DFT results

clean Ru(0001) surface, Ti atom (in C4H12N2Ti; bonded to 2 N, and to 4 Ru of the surface) of the adsorbed product of the step Ti(NMe2)3* → Ti(NMe2)2* + NMe2* (earlier: Ti(NMe2)4 dissociates at its bond to NMe2), 0.99 nm⁻² coverage
functional: PBEsol ΔSCF on r2SCAN+rVV10 geometries
remark: not checked against measurements; the product may have lower forms; less sure for a transition metal in a compound
core-level Ti 2p3/2 binding-energy shift (relative to Ti bonded to 4 N in gaseous Ti(NMe2)4, after adding the adsorbate-free surface's work function): -0.94 eV

amorphous InGaZnO₄ with a low mass density of 5.53 g cm⁻³, O atom (bonded to 1 In, 1 Ga and 2 Zn at 1.84 to 2.47 Å), quenched structure 2, no defects
functional: LAK on r2SCAN geometries
remark: such values missed their lab check; a learned potential made the glass
C_Q (e²qQ/h) of ¹⁷O: 3.35 MHz

NiSi [Pnma], freestanding [010]-oriented nanowire, 0.6 nm in diameter,, 8-atom Ni₄Si₄ repeat unit, axial transport at 300 K
functional: RPBE on rescaled r2SCAN geometries
remark: not checked against measurements
ballistic conductance: 3.87 G₀
Sharvin conductance per unit area: 1.02 ×10¹⁵ S/m²
ballistic conductance per unit area relative to bulk: 1.81
ratio of electrical conductivity to that of the bulk for a common constant relaxation time: 0.927

W(100) (bcc) + 8.1 at./nm² C (random deposition + anneal), average of 2 samples, 161 Å² surface supercell
functional: r²SCAN
remark: the bare face reconstructs in this cell
mean W-C nearest-neighbour distance for bonds between added atoms and the substrate: 2.21 angstrom

vacancy-compensated Lu-doped Pca2₁ Hf₀.₅Zr₀.₅O₂, Lu on 18.8% of cation sites and vacancies on 4.69% of O sites, fully relaxed Hf₁₃Zr₁₃Lu₆O₆₁ supercell, one special quasi-random structure
functional: r2SCAN+rVV10
remark: the polar phase is strongly distorted
average QTAIM atomic charge of Lu: 2.22 e
average QTAIM atomic charge of Hf: 2.72 e
average QTAIM atomic charge of Zr: 2.68 e
average QTAIM atomic charge of O: -1.37 e

vacancy-compensated Ni-doped Pca2₁ HfO₂, Ni on 6.25% of cation sites and vacancies on 3.12% of O sites, zero external stress, single Hf₃₀Ni₂O₆₂ SQS cell, concerted ferroelectric switching by O migration across the cation layers via Pbcm
functional: HSE06 on r2SCAN+rVV10 geometries
remark: not checked against measurements
ferroelectric switching barrier: 197.8 meV per formula unit

vacancy-compensated Y-doped Pca2₁ ZrO₂, Y on 6.25% of cation sites and vacancies on 1.56% of O sites, (111) film, in-plane biaxial strain -3%, a single quasi-random Zr₃₀Y₂O₆₃ configuration
functional: r2SCAN+rVV10
remark: not checked against measurements
⟨ε^S⟩, static relative permittivity: 26.0
low-frequency dielectric constant along the growth direction at constant strain: 26.0
mean optical dielectric constant: 4.98
static relative permittivity ε_r along the long axis a at constant strain: 20.2
low-frequency dielectric constant along [010], clamped cell: 24.8
κ along the polar axis c (static, fixed strain): 33.0

F-terminated Si(100)-(2×1) (one F per dimer atom), surface Si atom (bonded to 3 Si, and to C of the adsorbate; 1.5 Å below the adsorbate-free surface's top heavy atom) beside reacted GaEt3 (split into C4H10FGa (with F from the slab, with no bond to the surface) and C2H5 (on Si)), 0.85 nm⁻² coverage
functional: r2SCAN on r2SCAN+rVV10 geometries
remark: other products may be lower
ground-state Bader charge of Si: 0.84 e
Si Bader charge (core-hole state, incl. hole charge): -0.71 e

cleavage of free ScBr₃⁺ into ScBr₂ and Br with the charge retained on the Br fragment
functional: ωB97M-V//ωB97X-D3(BJ)
remark: not checked against measurements; unsure, as CCSD(T) disagrees
D(0 K): 5.83 eV

amorphous Ga-Zn-O with Ga:Zn = 2:1, Zn atom (bonded to 5 O; 3.44 Å from the defect) at an O vacancy holding one H (charge -1; as H on metal; the missing O was bonded to 3 Ga; nearest metals Ga at 1.8 Å, Ga at 2.4 Å, Ga at 2.5 Å, Ga at 2.6 Å and Zn at 3.0 Å)
functional: r²SCAN
remark: not checked against measurements; a learned potential made the glass; metals trap two of the electrons, and in HSE06 such forms are almost never as stable as charge +1; without the cell's charged background, about 0.2 eV higher per unit of positive charge; with the core hole its sign may differ
initial-state Zn 1s binding energy relative to the average for zinc in the defect-free film: -0.32 eV
initial-state chemical shift of the Zn 1s XPS binding energy from the same atom's defect-free value: -0.13 eV

CHCHCH dissociation into C₂H₂ and CH on the Si-terminated (011) surface of PtSi (lattice axes b < a < c)
functional: r2SCAN+rVV10//rev-vdW-DF2
remark: not checked against measurements; the surface itself rearranges
reaction energy at infinite separation of the adsorbed species: 1.31 eV

initially bare Pt(111), after adsorbing 15.0 Cl per nm², removal of one surface atom as PtCl4(g), 0.80 nm² cell
functional: RPBE//r2SCAN+rVV10
remark: not checked against measurements; a rebuilt layer, which a real surface needn't reach; an upper bound
removal energy at the easiest site found, with any ligands taken from the surface: 0.26 eV

bare Cu(111) surface, ordered monolayer of the phosphonic acid C4H11O3P (R-PO(OH)2 → RPO3H* + ½ H2, R = butyl), surface density 5.21 molecules per nm², 2 in each cell
functional: rev-vdW-DF2
total number of gauche linkages in the tails: 0 per cell
average number of bonds between adsorbate and surface, N_b: 2.5 per molecule
avg. bond length, adsorbate O to substrate Cu: 2.08 angstrom

the gas-phase oxidative addition Rh(acac)(CO) + SiH2Cl2 → RhH(SiHCl2)(acac)(CO), acac: acetylacetonate
functional: ωB97X-D3(BJ)
product Si-H distance for the bond that was broken: 2.03 angstrom
Si–H Mayer bond order in the product (broken bond): 0.22
Rh–Si internuclear separation for the product's new bond: 2.23 angstrom
product Mayer bond order for the newly created Rh–Si bond: 1.01
Rh–H internuclear separation for the product's new bond: 1.56 angstrom
product Mayer bond order for the newly created Rh–H bond: 0.74

polar orthorhombic ZrO₂ (space group 29) with a cation-site Ge fraction of 6.25%, (001) film, in-plane biaxial strain +2%, a single quasi-random Zr₃₀Ge₂O₆₄ configuration
functional: GGA-PBEsol
remark: not checked against measurements
calculated bandgap energy (counting any defect levels): 3.74 eV

alpha-quartz SiO₂ [P3₂21], (v_Si + Liᵢ) complex, charge -2, spin 1/2, about C1 symmetry, nucleus: O with 1 Si at 1.59 Å and 1 Li at 1.86 Å, 2.32 Å from the atom with the most spin
functional: PBEsol on HSE06 geometries
remark: HSE06, which gave the structure, may spread the hole too far
isotropic ¹⁷O HFCC: -68.5 MHz
anisotropic part b of the ¹⁷O hyperfine interaction (A∥ = a_iso + 2b): -55.5 MHz
¹⁷O nuclear quadrupole coupling e²Qq/h: -6.15 MHz
net spin within the atom's Voronoi cell: 0.369 electrons